Simulation summary

Task: estimate the ωB97X-D3(BJ) result for gaseous SiFI⁺ (doublet, cation of: fluoroiodosilylene).
Answer: harm. freq. (mode 1/3, ascending) 184 cm^-1, harm. freq. (mode 2/3, ascending) 395 cm^-1 and harm. freq. (mode 3/3, ascending) 1003 cm^-1

Q: What does scalar-relativistic r2SCAN give for an isolated pair of neutral H and Bi atoms (lowest electronic state found)?
A: The energy separation of the two lowest-lying electronic configurations found at an internuclear distance of 0.3 Å is 0.60 eV, the energy separation of the two lowest-lying electronic configurations found at an internuclear distance of 0.35 Å is 0.74 eV, the energy separation of the two lowest-lying electronic configurations found at an internuclear distance of 0.4 Å is 0.82 eV, the energy separation of the two lowest-lying electronic configurations found at an internuclear distance of 0.45 Å is 0.84 eV, the energy separation of the two lowest-lying electronic configurations found at an internuclear distance of 0.5 Å is 0.84 eV and the energy separation of the two lowest-lying electronic configurations found at an internuclear distance of 0.6 Å is 0.94 eV.

Q: What does HISS give for W_i in wurtzite gallium mononitride [P63mc] (N↑ − N↓ equivalent to 1 μB at q = +1 and 0 μB at q = 0) (remark: the same atoms are lower as another defect)?
A: The generalised configuration coordinate offset ΔQ between the +1 and 0 charge states is 2.09 amu^½ Å and the maximum atomic displacement between charge states +1 and 0 is 0.09 Å.

Task: estimate the transition-state theory on optB88-vdW//r2SCAN+rVV10 result for the reaction Ru(tmm)(CO)3 → Ru(tmm)(CO)2* + CO (Ru(tmm)(CO)3 = tricarbonyl(trimethylenemethane)ruthenium) on a-Si3N4 with 4.3 F/nm² and 4.3 NH/nm² (cell footprint 1.16 nm², gas pressure set to 10 Pa) (remark: r2SCAN+rVV10 missed its lab check on sticking probabilities; its edge-sharing tetrahedra may be unusually reactive; one patch of a glass that a learned potential made; the slab has a lower form; with estimated vibrations).
Answer: Arrhenius activation energy of the reaction from the adsorbed state at 250 °C 1.80 eV, log10 of the forward rate constant from the adsorbed state (s⁻¹) at 250 °C -4.1, log10 of the reverse rate constant in s⁻¹ at 250 °C 8.1 and log10 of the reactive sticking probability at 250 °C -14.4

Q: What does r2SCAN meta-GGA give for the O atom (of those within 4 Å) whose 1s level changes most at an O vacancy (charge +2) in a-In-Zn-O (cation ratio In:Zn = 1:5) (remark: such values missed their lab check; a learned potential made the glass; some sites include a lasting rearrangement of the glass)?
A: The unsigned ¹⁷O QCC (C_Q), avg. of 8 sites is 2.43 MHz, the smallest absolute ¹⁷O quadrupole coupling constant C_Q among 8 sites is 1.51 MHz, the 8-site maximum of the magnitude of C_Q = eQV_zz/h for O-17 is 3.49 MHz, the 1σ dispersion in the magnitude of C_Q (e²qQ/h) for ¹⁷O over 8 sites is 0.69 MHz, the unsigned ¹⁷O QCC (C_Q), avg. of the 3 O(1 In, 3 Zn) sites is 3.04 MHz and the size of the quadrupole coupling C_Q of ¹⁷O (mean over the 4 sites where it's bonded to 4 Zn) is 1.90 MHz.

Q: What does transition-state theory on optB88-vdW//r2SCAN+rVV10 give for SiH3(NSi2H6) adsorbed on a full inhibitor layer of (dimethylamino)trimethylsilane (bound by SiMe3(NMe2) → SiC5H14N* + ½ H2; 2.0 per nm²), less one molecule per cell, on W (110), bare (slab cell with a surface area of 1.48 nm²) (remark: not checked against measurements; with estimated vibrations)?
A: The kB T² d ln k_des/dT for molecular desorption at 250 °C is 5.56 eV, the log10[k_des,mol (s⁻¹)] at 150 °C is -44.7, the log10[k_des,mol (s⁻¹)] at 250 °C is -32.0 and the log10[k_des,mol (s⁻¹)] at 350 °C is -23.4.

Q: What does HSE06 on r2SCAN geometries give for an In atom (bonded to 6 O; 3.86 Å from the defect) at an O vacancy holding two H (charge 0; as two H on metals; the missing O was bonded to 1 In, 1 Ga and 1 Zn; nearest metals Zn at 1.9 Å, Ga at 1.9 Å, In at 2.3 Å, Zn at 3.4 Å and Zn at 3.5 Å) in a-InGaZnO (In:Ga:Zn = 5:1:6) (remark: such values missed their lab check, which had only other elements; a learned potential made the glass)?
A: The ¹¹⁵In NMR quadrupolar coupling parameter C_Q is -108 MHz.

Q: What does harmonic free energies on rev-vdW-DF2 give for atomic O adlayer on Pt(111) (lateral cell area: 1.29 nm²) (remark: rough, and ignores reactions)?
A: The equilibrium areal density of the adsorbate at 200 °C and an O2 pressure of 10 Pa is 7.0 per nm², the equilibrium areal density of the adsorbate at 300 °C and an O2 pressure of 10 Pa is 4.7 per nm² and the equilibrium areal density of the adsorbate at 400 °C and an O2 pressure of 10 Pa is 4.7 per nm².

Task: estimate the r2SCAN+rVV10 result for the band of the C-H stretch of CH bonded to two C (the higher in wavenumber of 2 such; one mode per cell) at the reacting site after the step O-H* + Hf(MeCp)2Me(OMe) → O-Hf(MeCp)2(OMe)* + CH4 on (0001)-oriented α-Al2O3 with a hydroxylated surface (15.3 bridging OH sites/nm²) (A_cell = 1.4 nm²) (remark: not checked against measurements; the product may have lower forms).
Answer: IR intensity per cell from the dynamic dipole normal to the surface 1.9 km/mol

Task: estimate the r2SCAN-D4//ωB97X-D3(BJ) result for the gas-phase dissociation InH2(NEtMe) → InH2 + NEtMe (remark: not checked against measurements).
Answer: bond dissociation energy at 0 K 2.44 eV

Q: What does HSE06 on r2SCAN geometries give for a Ga atom (bonded to 4 O at 1.82 to 1.90 Å) in a-In-Ga-O (cation ratio In:Ga = 2:1) (sample 1, generated by quenching, no defect introduced) (remark: such values missed their lab check; a learned potential made the glass)?
A: The NQCC C_Q for Ga-71 is 16.6 MHz.

Q: What does DFT (PBEsol) give for a twin boundary parallel to (-203) in β-phase Ga2O3 (remark: not checked against measurements; may depend on the cell's size)?
A: The interfacial energy of the grain boundary is 0.924 J/m².